- SrOs2P2 (space group I4/mmm), r2SCAN structure: r2SCAN + spin-orbit coupling mean Fermi velocity 5.34 ×10⁵ m/s
- hcp Ru (space group P63/mmc), r2SCAN structure: HSE06 mean Fermi velocity 8.84 ×10⁵ m/s
- C36 Zn2Nb, relaxed using the r2SCAN functional: r2SCAN + spin-orbit coupling mean Fermi velocity 3.92 ×10⁵ m/s
- rhenium nitride Re2N (space group P6_3/mmc), relaxed using the r2SCAN functional: PBEsol mean Fermi velocity 6.28 ×10⁵ m/s
- tungsten nickel phosphide WNiP2 (space group P6_3/mmc), relaxed using the r2SCAN functional: r2SCAN mean Fermi velocity 5.27 ×10⁵ m/s
- calcium platinum silicide CaPtSi (space group Pnma), r²SCAN geometry, b < a < c setting: HSE06 mean Fermi velocity 6.78 ×10⁵ m/s
- Rh-Sn compound RhSn2 (space group I4/mcm), relaxed using the r2SCAN functional: LAK mean Fermi velocity 8.28 ×10⁵ m/s
- La-Ga compound LaGa2 (space group P6/mmm), relaxed using the r2SCAN functional: PBEsol (remark: the lattice has imaginary phonons at 295 K in one or more functionals) mean Fermi velocity 5.22 ×10⁵ m/s
- Ca-Au-Cd compound CaAuCd (space group Pnma), r²SCAN geometry, b < a < c setting: r2SCAN + spin-orbit coupling mean Fermi velocity 6.47 ×10⁵ m/s
- Li-Ir-Al compound LiIrAl2 (space group Fm-3m), relaxed using the r2SCAN functional: r2SCAN + spin-orbit coupling mean Fermi velocity 8.46 ×10⁵ m/s
- RbTe2O6 (space group Fd-3m), relaxed using the r2SCAN functional: LAK (remark: its Fermi surface is small, so slight doping could change this greatly) mean Fermi velocity 6.21 ×10⁵ m/s
- CsCl-type HgCa (space group Pm-3m), relaxed using the r2SCAN functional: r2SCAN mean Fermi velocity 9.57 ×10⁵ m/s